Simulation summary

r2SCAN+rVV10 run on AlBN₂ (Cm), -1.5% biaxial strain in the (001) plane finished: longest N–X distance (X = first-shell neighbor) = 1.495 Å, ε⊥ (normal to the (001) plane) = 0.439 %